First-principles data

According to r2SCAN with HSE06 band edges, Ag_Zn in ZnAgAsO4 in I-4, #82 (remark: further charges may be stable) has a ZPL energy for electron capture by the 0 charge state of 1.42 eV, a dFC (electron capture, initial charge state 0) of 0.74 eV, a ⟨ħω⟩ (e⁻ capture, initial q = 0) of 52 meV, a classical barrier height Eb for radiationless electron capture at defect charge 0 of 0.16 eV, an Eem (radiative e⁻ capture, initial charge 0) of 0.69 eV and a PL FWHM (300 K, electron capture, initial charge 0) of 0.53 eV.